When C13H12N2O (space group P-1) is calculated with DFT-HSE06, the calculated least direct gap is 4.19 eV and the calculated band gap with spin-orbit coupling is 4.17 eV.

When Pb3O2I2 (space group Pnma) is calculated with r²SCAN+rVV10, the calculated least direct gap is 2.63 eV and the calculated band gap with spin-orbit coupling is 2.10 eV.

We ran DFT-r2SCAN on CaBa2B18 (space group #123) and found that its mean Bader charge (Ba) is 1.43 e, its mean Bader charge (Ca) is 1.59 e and its mean Bader charge (B) is -0.25 e.

We ran r²SCAN+U on purple bronze Mo6TlO17 and found that its electrons per atom (filled shells, Tl 6s) is 1.9, its band centre from the Fermi level (filled shells, Tl 6s) is -4.22 eV, its electrons per atom (filled shells, Tl 6p) is 0.4, its band centre from the Fermi level (filled shells, Tl 6p) is -5.02 eV, its electrons per atom (filled shells, Mo 4d) is 3.5 and its band centre from the Fermi level (filled shells, Mo 4d) is -5.90 eV.